Formula	Space group	System	Theory	Energy relative to the unstrained cell [meV/atom]	Mean in-plane stress, positive in tension [GPa]
BaSrZr2O6	Amm2, no. 38	biaxially strained by -1% in the (100) plane	DFT (PBEsol)	3.490	-3.693